Simulation summary

| formula | space group | functional | result |
|---|---|---|---|
| Nb5Mn4Fe | P4/mmm | DFT-r2SCAN | net magnetic moment 0.1 μB/atom |
| Pd5B2 | C2/c | DFT-r2SCAN | elastic constant (C46) -0.6 GPa |
| Ba3GaS4Cl | Pnma | r2SCAN+rVV10 | mean Bader basin volume (Ba) 26.5 Å³; mean Bader basin volume (Ga) 11.4 Å³; mean Bader basin volume (S) 31.1 Å³; mean Bader basin volume (Cl) 31.5 Å³ |
| Ba5NiAg | C2/c | DFT-r2SCAN | nearest neighbours (Ba–Ni) 2.97 Å; nearest neighbours (Ba–Ag) 3.33 Å |
| NaRhSe2 | P-3m1 | DFT-r2SCAN | hole mass (in the ab plane) 1.2 m_e; hole mass (along c) 2.8 m_e |
| Sc4Ga2O | I4/mmm | DFT-r2SCAN | electrons per atom (filled shells, Sc 3d) 1.7; band centre from the Fermi level (filled shells, Sc 3d) -2.20 eV; electrons per atom (filled shells, Ga 4s) 1.3; band centre from the Fermi level (filled shells, Ga 4s) -6.44 eV; electrons per atom (filled shells, Ga 4p) 2.8; band centre from the Fermi level (filled shells, Ga 4p) -1.77 eV |
| Cu2Al2Se3S | C2 | DFT-r2SCAN | distance to the next valence band 0.10 eV |
| Li4NiRuO6 | C2 | DFT-r2SCAN | mean spins with what they induce (Ni) 1.03 μB; mean spins with what they induce (Ru) 2.82 μB |